fluorinated α-Al2O3(0001) with 10.2 F/nm², reaction Al(CH3COO)* + F* + CH3COOH(g) → Al(CH3COO)2* + HF(g) at a top Al atom (originally bonded to 3 F and 3 O), reconstructed surface, 1.37 nm² cell | r2SCAN+rVV10 (remark: not checked against measurements; the surface has many rebuilt forms, and lower ones may exist) | reaction energy ΔE for taking up the ligand: -0.54 eV
α-AlF3(01-12) at its sixfold site, reaction Al* + THF(g) → Al(THF)* at a top Al atom (originally bonded to 6 F), 1.92 nm² cell | HSE06-D3(BJ)//r2SCAN+rVV10 (remark: not checked against measurements; a state may be metastable) | reaction energy ΔE for taking up the ligand: -1.65 eV
GaN(0001) with Cl:Ga(top) = 3:4, reaction Ga* + Cl* + CF3COOH(g) → Ga(CF3COO)* + HCl(g) at a top Ga atom (originally bonded to 3 N and 2 Cl), surface unit cell of 1.05 nm² | HSE06-D3(BJ)//r2SCAN+rVV10 (remark: not checked against measurements; the polar slab has an unscreened field) | reaction energy ΔE for taking up the ligand: -0.51 eV
ScF3 (100) facet at its site of sixfold coordination, reaction Sc(OCH3)* + F* + Si(CH3)3(OCH3)(g) → Sc(OCH3)2* + SiF(CH3)3(g) at a top Sc atom (originally bonded to 6 F), surface unit cell of 1.62 nm² | r2SCAN+rVV10 (remark: not checked against measurements) | reaction energy ΔE for taking up the ligand: -0.05 eV
HfF4 in amorphous form, reaction Hf(OCH3)3* + F* + Si(CH3)3(OCH3)(g) → Hf(OCH3)4* + SiF(CH3)3(g) at a top Hf atom (originally bonded to 6 F), surface unit cell of 1.39 nm² | ωB97M-V//r2SCAN+rVV10 (remark: not checked against measurements; a state may be metastable; one site of one small amorphous model) | reaction energy ΔE for taking up the ligand: -0.05 eV
fluorinated bixbyite Y2O3(111), with 3.1 F per nm², reaction Y(NMe2)* + F* + Ga(NMe2)3(g) → Y(NMe2)2* + GaF(NMe2)2(g) at a top Y atom (originally bonded to 3 O and 3 F), 1.94 nm² cell | ωB97M-V//r2SCAN+rVV10 (remark: not checked against measurements; a state may be metastable) | reaction energy ΔE for taking up the ligand: 1.39 eV
MnCl2(10-14), reaction Mn* + dmpe(g) → Mn(dmpe)* (dmpe = 1,2-bis(dimethylphosphino)ethane) at a top Mn atom (originally bonded to 5 Cl), 1.58 nm² cell | r2SCAN+rVV10 (remark: not checked against measurements) | reaction energy ΔE for taking up the ligand: -2.07 eV
SrF2(111), reaction Sr* + F* + Ga(NMe2)3(g) → Sr(NMe2)* + GaF(NMe2)2(g) at a top Sr atom (originally bonded to 7 F), surface unit cell of 1.29 nm² | RPBE//r2SCAN+rVV10 (remark: not checked against measurements) | reaction energy ΔE for taking up the ligand: 1.73 eV
(100) surface of β-ZrF4, reaction Zr* + DME(g) → Zr(DME)* (DME = 1,2-dimethoxyethane) at a top Zr atom (originally bonded to 6 F), surface unit cell of 1.54 nm² | r2SCAN+rVV10 (remark: not checked against measurements) | reaction energy ΔE for taking up the ligand: -1.85 eV
amorphous HfOF2, reaction Hf* + F* + Sn(acac)2(g) → Hf(acac)* + SnF(acac)(g) at a top Hf atom (originally bonded to 6 F), 1.39 nm² cell | HSE06-D3(BJ)//r2SCAN+rVV10 (remark: not checked against measurements; one site of one small amorphous model) | reaction energy ΔE for taking up the ligand: -0.89 eV
five-coordinate site of FeF3(01-12), reaction Fe(acac)2* + F* + Sn(acac)2(g) → Fe(acac)3* + SnF(acac)(g) at a top Fe atom (originally bonded to 5 F), surface unit cell of 1.33 nm² | rev-vdW-DF2//r2SCAN+rVV10 (remark: not checked against measurements; a state may be metastable; crowded by its periodic images) | reaction energy ΔE for taking up the ligand: 0.90 eV
ZrO2(-111) (monoclinic, fluorinated surface, 18.0 F/nm²), reaction Zr* + F* + H2(g) → ZrH* + HF(g) at a top Zr atom (originally bonded to 6 F; already out on the surface, 6.4 Å from its lattice site), reconstructed surface, 1.33 nm² cell | rev-vdW-DF2//r2SCAN+rVV10 (remark: not checked against measurements; includes a rearrangement of the surface; the surface has many rebuilt forms, and lower ones may exist; the surface is metastable, as it has a lower form) | reaction energy ΔE for taking up the ligand: 2.30 eV
CoF2(110), reaction Co(acac)* + F* + Hacac(g) → Co(acac)2* + HF(g) at a top Co atom (originally bonded to 5 F), surface unit cell of 1.25 nm² | rev-vdW-DF2//r2SCAN+rVV10 (remark: not checked against measurements; crowded by its periodic images; its electronic state is in doubt) | reaction energy ΔE for taking up the ligand: 0.55 eV
ZnF2(110) with one added ZnF2 unit, reaction Zn(PMe3)* + PMe3(g) → Zn(PMe3)2* at the added Zn atom (originally bonded to 5 F), 1.65 nm² cell | RPBE//r2SCAN+rVV10 (remark: not checked against measurements; a state may be metastable) | reaction energy ΔE for taking up the ligand: -0.59 eV
BaF2(111), reaction Ba(CH3)* + F* + Al(CH3)3(g) → Ba(CH3)2* + AlF(CH3)2(g) at a top Ba atom (originally bonded to 7 F), 1.48 nm² cell | HSE06-D3(BJ)//r2SCAN+rVV10 (remark: not checked against measurements) | reaction energy ΔE for taking up the ligand: 1.00 eV
bare anatase TiO2(101), reaction Ti* + Hdmae(g) → Ti(dmae)* + H* (on O) (dmae = 2-dimethylaminoethoxide) at a top Ti atom (originally bonded to 5 O), 1.55 nm² cell | HSE06-D3(BJ)//r2SCAN+rVV10 (remark: not checked against measurements) | reaction energy ΔE for taking up the ligand: -2.02 eV
amorphous SiO2 containing 1.4 free OH per nm², reaction Si(OCH3)* + CH3OH(g) → Si(OCH3)2* + H* (on O) at a top Si atom (originally bonded to 4 O), surface unit cell of 1.45 nm² | ωB97M-V//r2SCAN+rVV10 (remark: not checked against measurements; a state may be metastable; another Si also takes a fifth neighbour, which the equation doesn't show; one patch of a glass that a learned potential made; the site is in a strained three-membered ring; the surface is metastable, as it has a lower form) | reaction energy ΔE for taking up the ligand: -1.07 eV
LaCl3(10-10), reaction La(NMe2)2* + Cl* + HNMe2(g) → La(NMe2)3* + HCl(g) at a top La atom (originally bonded to 8 Cl), surface unit cell of 1.96 nm² | r2SCAN+rVV10 (remark: not checked against measurements; a state may be metastable) | reaction energy ΔE for taking up the ligand: 1.96 eV
clean GeO2(110) (rutile), reaction Ge(acac)* + Hacac(g) → Ge(acac)2* + H* (on O) at a top Ge atom (originally bonded to 5 O), surface unit cell of 1.43 nm² | r2SCAN+rVV10 (remark: not checked against measurements; a state may be metastable; sensitive to the slab's thickness) | reaction energy ΔE for taking up the ligand: 0.10 eV
fluorinated (110) surface of rutile SnO2 bearing 9.3 F atoms per nm², reaction Sn* + F* + Zn(C2H5)2(g) → Sn(C2H5)* + ZnF(C2H5)(g) at a top Sn atom (originally bonded to 5 O and 1 F), surface unit cell of 1.29 nm² | RPBE//r2SCAN+rVV10 (remark: not checked against measurements; a state may be metastable; sensitive to the slab's thickness) | reaction energy ΔE for taking up the ligand: -0.61 eV
clean (01-12) facet of α-Fe2O3, reaction Fe(hfac)2* + Hhfac(g) → Fe(hfac)3* + H* (on O) at a top Fe atom (originally bonded to 5 O), surface unit cell of 1.35 nm² | rev-vdW-DF2//r2SCAN+rVV10 (remark: not checked against measurements; a state may be metastable; crowded by its periodic images) | reaction energy ΔE for taking up the ligand: -1.36 eV
GaF3(01-12) at its sixfold site, reaction Ga(OCH3)2* + F* + CH3OH(g) → Ga(OCH3)3* + HF(g) at a top Ga atom (originally bonded to 6 F), 2.01 nm² cell | RPBE//r2SCAN+rVV10 (remark: not checked against measurements; a state may be metastable) | reaction energy ΔE for taking up the ligand: 0.83 eV
CuCl(110), reaction Cu* + Cl* + Htfac(g) → Cu(tfac)* + HCl(g) (tfac = trifluoroacetylacetonate) at a top Cu atom (originally bonded to 3 Cl), surface unit cell of 1.60 nm² | rev-vdW-DF2//r2SCAN+rVV10 (remark: not checked against measurements; the whole slab distorted, so it may not be the real surface) | reaction energy ΔE for taking up the ligand: 0.71 eV
fluorine-passivated β-Ga2O3(010) with 11.6 fluorine atoms per nm², reaction Ga(tfac)2* + F* + Htfac(g) → Ga(tfac)3* + HF(g) (tfac = trifluoroacetylacetonate) at a top Ga atom (originally bonded to 3 F and 2 O), surface unit cell of 1.37 nm² | HSE06-D3(BJ)//r2SCAN+rVV10 (remark: not checked against measurements; a state may be metastable; crowded by its periodic images; the surface is metastable, as it has a lower form) | reaction energy ΔE for taking up the ligand: 0.45 eV